Compound  Case  Method  Remark  Mo-Mo bond length (min) [Å]  Length of the longest molybdenum–molybdenum bond [Å]  Length of the Mo-C bond to the adsorbed species [Å]
uncovered (110) face of molybdenum  surface Mo atom (bonded to 10 Mo, and to C of the adsorbate; 0.1 Å above the adsorbate-free surface's top heavy atom) beside intact adsorbed COS, surface coverage 0.89 nm⁻²  r2SCAN+rVV10  partly dissociated, with a bond stretched by over 18%; at best metastable, as a reacted form is lower  2.67  3.15  2.11